ZrNiGe [P63mc] / r²SCAN+rVV10 / cell volume per atom 16 Å3/atom